1. orthorhombic MoAl (Cmmm): DFT (PBE) V/N 15.3 Å³/atom